| compound | functional | molecular dipole [D] | energy of the highest occupied molecular orbital [eV] | computed frontier orbital energy gap [eV] | ZPE [kJ/mol] | standard-state entropy at 298 K [J/(mol K)] | harmonic frequency of the strongest IR band [cm-1] |
|---|---|---|---|---|---|---|---|
| gaseous PdBr | PBE0-D3(BJ) | 4.63 | -7.03 | 2.90 | 1.5 | 262 | 259 |